Computed values

At the HSE06 hybrid DFT level, a Hf–Ca defect pair (Hf$_\text{Al}$–Ca$_\text{Al}$) in sapphire (Al$_{2}$O$_{3}$) (charge +1, spin 1/2, about C1 symmetry, nucleus: Ca with 6 O at 2.06 to 2.41 Å, part of the defect, 4.07 Å from the atom with the most spin) (remark: the isotropic part lacks core polarization) shows a ⁴³Ca principal hyperfine constant A$_{1}$ (smallest in magnitude) of -8.85 MHz, a ⁴³Ca hyperfine tensor eigenvalue of intermediate absolute value of -8.86 MHz and a principal ⁴³Ca hyperfine coupling largest in magnitude of -19.7 MHz.